Simulation summary

## TiLiSi$_2$O$_6$ clinopyroxene (001) (C2/c, No. 15), slab thickness = 7.4 Å
HSE results
ionisation energy: 5.80 eV